orthorhombic MgHg4SeTe4 (Imm2), under 1 GPa by GAM => wavenumber of the lowest-lying optical phonon at the Brillouin zone centre (negative if imaginary) 11.84 cm-1
cubic Ca2TiPbO6 (Fm-3m) by DFT (PBEsol) => wavenumber of the lowest-lying optical phonon at the Brillouin zone centre (negative if imaginary) -239.6 cm-1, mean high-frequency relative permittivity 5.513, static refractive index n(0) averaged over directions 2.348, double refraction (n_e − n_o) 0.000
tetragonal MgGeBi2 (I-42d) by vdW-DF => wavenumber of the lowest-lying optical phonon at the Brillouin zone centre (negative if imaginary) 31.83 cm-1
trigonal MgZn3Se2Te2 (P3m1), -2.4% equibiaxial strain in (0001) by DFT (PBEsol) => wavenumber of the lowest-lying optical phonon at the Brillouin zone centre (negative if imaginary) 25.96 cm-1
hexagonal RbTlS2 (P-6m2) by DFT (PBEsol) => wavenumber of the lowest-lying optical phonon at the Brillouin zone centre (negative if imaginary) 64.87 cm-1, mean high-frequency relative permittivity 5.006, static refractive index n(0) averaged over directions 2.237
rhombohedral NaBiTi2O6 (R3), lattice fixed to that of NaBiHf2O6 by SevenNet-0 (machine-learned potential) => wavenumber of the lowest-lying optical phonon at the Brillouin zone centre (negative if imaginary) 57.81 cm-1
cubic AgSn2 (Fm-3m), -1.6% equibiaxial strain in (111) by r2SCAN meta-GGA => wavenumber of the lowest-lying optical phonon at the Brillouin zone centre (negative if imaginary) 72.00 cm-1
Ag3AuS2 (R32) by PET-OMAD-S+D3(BJ) (machine-learned potential) => wavenumber of the lowest-lying optical phonon at the Brillouin zone centre (negative if imaginary) 16.90 cm-1
trigonal HgMn3SeTe3 (P3m1) by r2SCAN meta-GGA (remark: not the ground state) => wavenumber of the lowest-lying optical phonon at the Brillouin zone centre (negative if imaginary) 20.85 cm-1
tetragonal ordered Cd0.25Zn0.75O (P-4m2) by DFT-LDA => wavenumber of the lowest-lying optical phonon at the Brillouin zone centre (negative if imaginary) 65.21 cm-1
cubic PtAlSi (F-43m) by DFT (PBEsol) => wavenumber of the lowest-lying optical phonon at the Brillouin zone centre (negative if imaginary) 245.6 cm-1, mean free path l_e of conduction electrons at 300 K 10.55 nm
tetragonal BaCu2O2 (I4_1/amd) by r2SCAN meta-GGA => wavenumber of the lowest-lying optical phonon at the Brillouin zone centre (negative if imaginary) 50.01 cm-1, mean high-frequency relative permittivity 5.543, static refractive index n(0) averaged over directions 2.354
Co2FeAl (Fm-3m), -0.75% uniaxial strain along [111] by r2SCAN meta-GGA => wavenumber of the lowest-lying optical phonon at the Brillouin zone centre (negative if imaginary) 255.1 cm-1
trigonal CsGeSbCl6 (P312) by DFT-LDA => wavenumber of the lowest-lying optical phonon at the Brillouin zone centre (negative if imaginary) -45.66 cm-1
orthorhombic Hf2BC (Amm2) by PET-MAD-S 1.6 (machine-learned potential) => wavenumber of the lowest-lying optical phonon at the Brillouin zone centre (negative if imaginary) 156.6 cm-1
monoclinic CdHgSeTe (Pm), [001] axis strained uniaxially by -0.8% by Stillinger-Weber (force field) => wavenumber of the lowest-lying optical phonon at the Brillouin zone centre (negative if imaginary) 46.74 cm-1
cubic Y2ZnIn (Fm-3m) by DFT (PBEsol) => wavenumber of the lowest-lying optical phonon at the Brillouin zone centre (negative if imaginary) 109.2 cm-1
tetragonal Sc2Se (I4/mmm), lattice fixed to that of Sc2Te by r2SCAN meta-GGA => wavenumber of the lowest-lying optical phonon at the Brillouin zone centre (negative if imaginary) 92.73 cm-1
orthorhombic NbPt2 (Immm), [010] axis strained uniaxially by +3% by r2SCAN meta-GGA => wavenumber of the lowest-lying optical phonon at the Brillouin zone centre (negative if imaginary) 97.23 cm-1
rhombohedral Pb3CdS2Se2 (R3m), [11-20] axis strained uniaxially by -1.5% by DFT (PBEsol) => wavenumber of the lowest-lying optical phonon at the Brillouin zone centre (negative if imaginary) 40.21 cm-1
monoclinic MgAg2Al2 (C2/m), +3.6% equibiaxial strain in (001) by r2SCAN meta-GGA => wavenumber of the lowest-lying optical phonon at the Brillouin zone centre (negative if imaginary) 66.33 cm-1
rhombohedral Sc2NS (R3m) by DFT (PBEsol) => wavenumber of the lowest-lying optical phonon at the Brillouin zone centre (negative if imaginary) 226.7 cm-1, ρ_ph(300 K) in the ab plane 20.09 μΩ·cm, c-axis electron-phonon resistivity at 300 K 99.98 μΩ·cm, λ_ep 0.305, mean free path l_e of conduction electrons at 300 K 5.971 nm
tetragonal ordered Ga0.8Al0.2N (I-4) by DFT (PBEsol) => wavenumber of the lowest-lying optical phonon at the Brillouin zone centre (negative if imaginary) 191.5 cm-1, mean high-frequency relative permittivity 5.637, static refractive index n(0) averaged over directions 2.374, double refraction (n_e − n_o) -0.002 [experiment: Ga0.8Al0.2N (alloy, P63mc): electronic permittivity = 4.65 (film, along c, strained on GaN, infrared reflectance fit)]
orthorhombic Zr4RuCu (Cmmm) by HSE06 hybrid DFT => wavenumber of the lowest-lying optical phonon at the Brillouin zone centre (negative if imaginary) 108.3 cm-1